DFT results

Fe1 Ni2 O4 (Fd-3m), (001)-plane biaxial strain: +0.5%; GGA-PBE (remark: doubtful); density ρ 5.909 g/cm3; average nearest-neighbour interatomic distance 1.857 angstrom; shortest O–neighbor distance in the first coordination shell 1.803 angstrom; longest O–X distance (X = first-shell neighbor) 2.005 angstrom; lattice strain Δd/d_0 of the (001) planes -0.896 %
C3 Nb1 Ta2 (Amm2); GGA-PBEsol; density ρ 11.99 g/cm3; average nearest-neighbour interatomic distance 2.251 angstrom; cell length a 2.858 angstrom; unit-cell edge length b 3.026 angstrom; cell length c 15.72 angstrom; mean bond length between the C site and its 6 nearest neighbours 2.257 angstrom
NbSeTe (P-6m2); PBE+D3(BJ); density ρ 7.160 g/cm3; average nearest-neighbour interatomic distance 2.694 angstrom; cell length a 3.494 angstrom; cell length c 13.13 angstrom; mean bond length between the Nb site and its 6 nearest neighbours 2.694 angstrom
Al2 K2 S1 Se3 (P3m1); PBE+D3(BJ); density ρ 3.073 g/cm3; average nearest-neighbour interatomic distance 2.458 angstrom; cell length a 4.002 angstrom; cell length c 15.63 angstrom; mean bond length between the K site and its 4 nearest neighbours 3.108 angstrom
KMoSO (R3m); GGA-PBEsol; density ρ 4.981 g/cm3; average nearest-neighbour interatomic distance 2.336 angstrom; cell length a 3.144 angstrom; cell length c 21.39 angstrom; mean bond length between the K site and its 3 nearest neighbours 2.517 angstrom
hexagonal CdSe; r²SCAN; density ρ 5.479 g/cm3; average nearest-neighbour interatomic distance 2.659 angstrom; cell length a 4.347 angstrom; cell length c 7.090 angstrom; mean bond length between the Se site and its 4 nearest neighbours 2.661 angstrom [experiment: density = 5.74 g/cm³ (300 K), a = 4.3, c = 7.002 Å (wurtzite)]
Nb1 O6 Sr2 Zr1 (P4/mmm); GGA-PBEsol; density ρ 5.589 g/cm3; average nearest-neighbour interatomic distance 2.192 angstrom; cell length a 4.072 angstrom; cell length c 8.161 angstrom; mean bond length between the Nb site and its 4 nearest neighbours 2.017 angstrom
C2 Nb1 Ta1 (P4/mmm); GGA-PBE; density ρ 10.99 g/cm3; average nearest-neighbour interatomic distance 2.234 angstrom; cell length a 3.173 angstrom; cell length c 4.469 angstrom; mean bond length between the C site and its 6 nearest neighbours 2.241 angstrom
cubic SrZrO3; r²SCAN; density ρ 5.280 g/cm3; average nearest-neighbour interatomic distance 2.245 angstrom; cell length a 4.147 angstrom; mean bond length between the Sr site and its 12 nearest neighbours 2.933 angstrom [experiment: density = 5.48 g/cm³ (cubic perovskite, pycnometry), a = 4.154 Å (cubic perovskite, high-temperature phase, stable above 1360 K)]
Cu1 Mn1 P1 (Pnma); DFT-LDA; density ρ 7.562 g/cm3; average nearest-neighbour interatomic distance 2.203 angstrom; unit-cell edge length b 3.353 angstrom; cell length c 6.852 angstrom; mean bond length between the Cu site and its 12 nearest neighbours 2.508 angstrom
B20 CoSi, (001)-plane biaxial strain: -3%; GGA-PBEsol; density ρ 7.091 g/cm3; average nearest-neighbour interatomic distance 2.253 angstrom; shortest Co–neighbor distance in the first coordination shell 2.253 angstrom; longest Co–X distance (X = first-shell neighbor) 2.722 angstrom; lattice strain Δd/d_0 of the (001) planes 2.667 % [experiment: unstrained CoSi (B20, P213): density = 6.5 g/cm³]
Pb2 S1 Se1 (P4/mmm); DFT-LDA; density ρ 8.259 g/cm3; average nearest-neighbour interatomic distance 2.978 angstrom; cell length a 4.211 angstrom; cell length c 5.957 angstrom; mean bond length between the Pb site and its 6 nearest neighbours 2.978 angstrom